Computed values

Task: estimate the r2SCAN+D3(BJ) result for HOF in P212121 (remark: without LO-TO splitting).
Answer: highest-frequency Γ mode without LO–TO splitting 3417 cm⁻¹

Q: What does PET-MAD-S 1.6 (machine-learned potential) give for Ir₂CuZn in P4mm, #99 (remark: without LO-TO splitting)?
A: The highest-frequency Γ mode without LO–TO splitting is 230 cm⁻¹.

Q: What does MACE-MPA-0 (machine-learned potential) give for Y3FeNi2 in P4/mmm?
A: The Hill-averaged shear modulus GH is 31.29 GPa, the Hill-averaged Young's modulus is 81.40 GPa, the elastic constant C11 is 121.8 GPa, the elastic constant C12 is 38.89 GPa, the elastic constant C13 is 38.64 GPa and the elastic constant C33 is 137.7 GPa.

Q: What does SevenNet-0 (machine-learned potential) give for NaLiSnO₃ in C2, #5?
A: The formation enthalpy is -1.8 eV per atom.